## tetragonal Sr2Au5Ge (I4mm, no. 107)
r2SCAN results
electric field gradient Vzz at Sr: 6.45 ×10²¹ V/m²
quadrupole asymmetry parameter for strontium: 0.36
magnitude of the Sr quadrupole coupling constant: 47.6 MHz
highest ν_NQR(Sr): 7.85 MHz
electric field gradient Vzz at Ge: 1.53 ×10²¹ V/m²
quadrupole asymmetry parameter for germanium: 0.00

## tetragonal TaNi14Cu (P4/mmm, no. 123)
r2SCAN results
electric field gradient Vzz at Ta: -6.00 ×10²¹ V/m²
quadrupole asymmetry parameter for tantalum: 0.00
magnitude of the Ta quadrupole coupling constant: 460 MHz
highest ν_NQR(Ta): 98.5 MHz
electric field gradient Vzz at Cu: 0.12 ×10²¹ V/m²
quadrupole asymmetry parameter for copper: 0.00

## SrPtSb2 (P21/m)
r2SCAN+rVV10 results
electric field gradient Vzz at Sr: 0.57 ×10²¹ V/m²
quadrupole asymmetry parameter for strontium: 0.91
magnitude of the Sr quadrupole coupling constant: 4.21 MHz
highest ν_NQR(Sr): 0.652 MHz

## monoclinic La4AuPTe2 (P2/m, no. 10)
r2SCAN+rVV10 results
electric field gradient Vzz at P: 0.61 ×10²¹ V/m²
quadrupole asymmetry parameter for phosphorus: 0.14

## tetragonal Ag3Ga3SiSe8 (P-4, no. 81)
r2SCAN+rVV10 results
electric field gradient Vzz at Si: 1.00 ×10²¹ V/m²
quadrupole asymmetry parameter for silicon: 0.00

## tetragonal BaLaAu4 (I-4m2, no. 119)
r2SCAN results
electric field gradient Vzz at Ba: 1.48 ×10²¹ V/m²
quadrupole asymmetry parameter for barium: 0.00
magnitude of the Ba quadrupole coupling constant: 8.46 MHz
highest ν_NQR(Ba): 4.23 MHz
electric field gradient Vzz at La: 4.21 ×10²¹ V/m²
quadrupole asymmetry parameter for lanthanum: 0.00

## monoclinic K3Cu8Te2S4 (C2/m, no. 12)
r2SCAN results
electric field gradient Vzz at Te: -12.2 ×10²¹ V/m²
quadrupole asymmetry parameter for tellurium: 0.45

## tetragonal Ta3Cr2Ru (P4/mmm, no. 123)
r2SCAN results
electric field gradient Vzz at Cr: 1.63 ×10²¹ V/m²
quadrupole asymmetry parameter for chromium: 0.00
magnitude of the Cr quadrupole coupling constant: 5.92 MHz
highest ν_NQR(Cr): 2.96 MHz
electric field gradient Vzz at Ru: -3.33 ×10²¹ V/m²
quadrupole asymmetry parameter for ruthenium: 0.00